Calculated properties

When Ca2CuZn4Ge3 [P-4m2] is calculated with DFT (r2SCAN), the heat of formation is -0.4 eV atom⁻¹.

We ran SOGGA on BaLu2O2 [I4/mmm] and found that its heat of formation is -2.3 eV atom⁻¹.

We ran PET-OMAD-S (machine-learned potential) on Cu3Au-type TiPt3 and found that its heat of formation is -0.9 eV atom⁻¹.

We ran DFT (PBEsol) on ordered TaAs0.5P0.5 [Pmm2] (2:2 superlattice) and found that its heat of formation is -0.8 eV atom⁻¹.

We ran DFT (r2SCAN) on MgZnC3 [P2/m] (1:1 superlattice) and found that its heat of formation is 0.3 eV atom⁻¹.

When Gd2B3C2 [Cmmm] is calculated with DFT (r2SCAN), the heat of formation is -0.6 eV atom⁻¹.

We ran DFT (PBEsol) on CsNaZn2AsP [P4mm] (1 + 1 superlattice) and found that its heat of formation is -0.4 eV atom⁻¹.

When ordered K0.5Na0.5CdBi [P-3m1] is calculated with WC (remark: doubtful: it includes the strain energy of another functional's geometry), the heat of formation is -0.3 eV atom⁻¹.

We ran DFT (r2SCAN) on TiTcNiAl [F-43m] and found that its heat of formation is -0.6 eV atom⁻¹.

We ran DFT (PBEsol) on NaAlTe2 [P-3m1] and found that its heat of formation is -0.6 eV atom⁻¹.

When TaVNi6 [Pmm2] (1:1 superlattice) is calculated with TM (remark: doubtful: it includes the strain energy of another functional's geometry), the heat of formation is -0.3 eV atom⁻¹.

We ran MACE-MPA-0 (machine-learned potential) on NiPtAl4 [P4/mmm] (1:1 superlattice) and found that its heat of formation is -0.7 eV atom⁻¹.

When Sc3Ru2Co [P4/mmm] is calculated with hybrid DFT (HSE06) (remark: doubtful: it includes the strain energy of another functional's geometry), the heat of formation is -0.5 eV atom⁻¹.

When ScNbN2 [P63/mmc] is calculated with optPBE-vdW (remark: doubtful: it includes the strain energy of another functional's geometry), the heat of formation is -1.8 eV atom⁻¹.

We ran MACE-MPA-0 (machine-learned potential) on ordered Nb2Co3Si0.5Ge0.5 [P-6m2] (2:2 superlattice) and found that its heat of formation is -0.4 eV atom⁻¹.

When K2Au4AsP [Pc] (2 + 2 superlattice) is calculated with DFT (r2SCAN), the heat of formation is -0.4 eV atom⁻¹.

When BaPbBr [R-3m] is calculated with hybrid DFT (HSE06) (remark: doubtful: it includes the strain energy of another functional's geometry), the heat of formation is -1.5 eV atom⁻¹.

When TaTiW2 [Pmma] (2 + 2 superlattice) is calculated with DFT (r2SCAN), the heat of formation is 0.0 eV atom⁻¹.

We ran DFT (PBEsol) on Zr2Fe3W [R-3m] and found that its heat of formation is -0.2 eV atom⁻¹.

When ordered LiLuPdSi0.5Ge0.5 [P3m1] (3:3 superlattice) is calculated with DFT (LDA) (remark: doubtful: it includes the strain energy of another functional's geometry), the heat of formation is -0.8 eV atom⁻¹.

We ran RPA@r2SCAN on NiC [Cmcm] and found that its heat of formation is 0.6 eV atom⁻¹.

When BaSrCaMgCd2Sb2As2 [Cm] (1 + 1 superlattice) is calculated with DFT (r2SCAN), the heat of formation is -0.9 eV atom⁻¹.

We ran DFT (r2SCAN) on ordered Ta2.5Nb2.5Ru [P2/m] (1:1 superlattice) and found that its heat of formation is -0.2 eV atom⁻¹.

When MnAsTe2 [R-3m] (1 + 1 superlattice) is calculated with DFT (r2SCAN) (remark: doubtful: it includes the strain energy of another functional's geometry), the heat of formation is 0.0 eV atom⁻¹.

We ran MACE-MPA-0 (machine-learned potential) on NiIrGe2 [Pmc21] (1:1 superlattice) and found that its heat of formation is -0.3 eV atom⁻¹.

When Ta2NiRh [Pmm2] (3 + 3 superlattice) is calculated with DFT (LDA) (remark: doubtful: it includes the strain energy of another functional's geometry), the heat of formation is -0.3 eV atom⁻¹.

We ran DFT (PBEsol) on ScGaGeTe [P21/m] (2:2 superlattice) and found that its heat of formation is -0.5 eV atom⁻¹.

When PtAuAg2 [R-3m] (4:4 superlattice) is calculated with DFT (r2SCAN), the heat of formation is -0.1 eV atom⁻¹.

When ordered Ta0.5Nb0.5As2 [P2/c] (2:2 superlattice) is calculated with DFT (PBEsol), the heat of formation is -0.6 eV atom⁻¹.

When Po3AsP [P2/c] (2 + 2 superlattice) is calculated with r2SCAN+D3(BJ), the heat of formation is 0.2 eV atom⁻¹.

When HfTiCu3 [P21/m] (2:2 superlattice) is calculated with DFT (PBEsol), the heat of formation is -0.1 eV atom⁻¹.

We ran DFT (r2SCAN) on Hf4Zr3Ti3Rh2 [R-3m] (1 + 1 superlattice) and found that its heat of formation is -0.3 eV atom⁻¹.